First-principles data

We ran r²SCAN on IrInS (Pmn21, #31) and found that its volumetric mass density is 10.15 g/cm3, its avg. NN distance r_NN is 2.415 Å, its lattice parameter along the a axis is 3.034 Å, its lattice constant b is 5.723 Å, its cell length c is 6.387 Å and its average distance from the In site to its 6 nearest neighbors is 2.822 Å. We ran GGA-PBEsol on KCaBiI6 (P312, #149) (+1.6% biaxial strain in the (0001) plane, other dimensions held) and found that its lowest zone-centre optic mode frequency (negative when imaginary) is 15.94 1/cm, its average electronic part of the relative permittivity is 4.139, its direction-averaged n(0) is 2.034 and its linear birefringence (e-ray index minus o-ray index) is -0.140. When Ca2Sn2SbP (P4mm) is calculated with LAK, the mean density of states in a window of roughly ±0.2 eV centred on E_F is 0.234 states/eV per atom. When CsRb2Ir3S6 (Cm, #8) (+1% biaxial strain in the (001) plane) is calculated with HSE, the theoretical VBM–CBM gap is 2.31 eV. We ran MACE-MPA-0 (machine-learned potential) on Ba2TlAlO5 (Imma, #74) and found that its mean atomic volume is 16.6 A^3/atom. When BaSrZn4O6 (C2/m) is calculated with r²SCAN, the highest Gamma-point phonon wavenumber of the calculated cell is 577.5 1/cm and the SrZn2O3–BaZn2O3 mixing energy (Immm endmembers as reference) is 9.764 meV atom⁻¹. When TiWAl (I4mm, #107) is calculated with GGA-PBEsol, the mean density of states in a window of roughly ±0.2 eV centred on E_F is 1.044 states/eV per atom, the average electron speed at the Fermi level is 2.319 10⁵ m/s, the G_Hill is 38.19 GPa, the Young's modulus E in the Hill approximation is 106.5 GPa, the elastic stiffness constant C11 is 203.8 GPa and the elastic stiffness constant C12 is 202.9 GPa. We ran r²SCAN on Ir2Rh2Cu (Cm) and found that its lattice parameter along the a axis is 8.452 Å, its lattice constant b is 3.785 Å, its cell length c is 5.980 Å, its volumetric mass density is 16.04 g/cm3, its avg. NN distance r_NN is 2.657 Å and its lattice parameter β (conventional cell) is 135.0 degrees. We ran PET-OMat-S (machine-learned potential) on Ti2RuZn (P4/mmm, #123) and found that its G_Hill is 66.72 GPa, its Young's modulus E in the Hill approximation is 173.5 GPa, its elastic stiffness constant C11 is 261.6 GPa, its elastic stiffness constant C12 is 85.31 GPa, its elastic stiffness constant C13 is 112.2 GPa and its elastic stiffness constant C33 is 175.7 GPa. When Ba3Zr2PbO9 (P-3m1, #164) is calculated with HSE, the theoretical VBM–CBM gap is 4.42 eV. We ran PET-OMat-S (machine-learned potential) on HfRh6Ga (P4/mmm, #123) and found that its G_Hill is 81.32 GPa, its Young's modulus E in the Hill approximation is 215.7 GPa, its elastic stiffness constant C11 is 340.1 GPa, its elastic stiffness constant C12 is 102.9 GPa, its elastic stiffness constant C13 is 176.7 GPa and its elastic stiffness constant C33 is 266.3 GPa. We ran TASK on AgSbS (Pmn21) and found that its mean density of states in a window of roughly ±0.2 eV centred on E_F is 0.300 states/eV per atom.